First-principles data

When MgC2 in P42/mnm, tetragonal is calculated with PBEsol, the atomic volume is 12.6 Å3/atom.
We ran PBEsol on TiTaN in P4/mmm, tetragonal and found that its atomic volume is 12.4 Å3/atom.
When PtAu2Al in I-4m2, tetragonal is calculated with r2SCAN, the atomic volume is 16.0 Å3/atom.
When Cs2PdH2 in I4/mmm is calculated with PBEsol, the atomic volume is 25.3 Å3/atom.
We ran r²SCAN+D3(BJ) on Mg5OSe4 in I-4m2, tetragonal and found that its atomic volume is 21.7 Å3/atom.
We ran PBEsol on Ru3Zn in P-6m2, hexagonal (under biaxial strain of -1% in the (10-10) plane) and found that its atomic volume is 13.2 Å3/atom.
When MgHfPtZn in F-43m, cubic is calculated with r2SCAN, the atomic volume is 16.9 Å3/atom.
We ran SOGGA on Ta2VB4 in Immm, orthorhombic and found that its atomic volume is 9.7 Å3/atom.
When Hg2Ge2P3Sb in C2, monoclinic is calculated with PET-OMat-S+D3(BJ) (machine-learned potential), the atomic volume is 24.4 Å3/atom.
We ran LDA on Sc2ZrPd3 in P4/mmm, tetragonal and found that its atomic volume is 17.1 Å3/atom.
When Ti2PdNi3Al2 in P-4m2 is calculated with PBEsol, the atomic volume is 13.0 Å3/atom.
We ran PBEsol on TiNbMoGa in P4mm and found that its atomic volume is 15.8 Å3/atom.
When BaLaPd2P2 in P-3m1, trigonal (at a pressure of 3 GPa) is calculated with HSE06, the atomic volume is 21.9 Å3/atom.
When NbW2Mo9 in Immm, orthorhombic (under biaxial strain of -0.75% in the (010) plane) is calculated with r²SCAN+SOC, the atomic volume is 15.7 Å3/atom.
When Ag2Cu2TiS4 in I-42m, tetragonal is calculated with HSE06, the atomic volume is 20.3 Å3/atom.
When LaPdCuZn in R3m, rhombohedral (under biaxial strain of -2.4% in the (11-20) plane) is calculated with HISS, the atomic volume is 19.9 Å3/atom.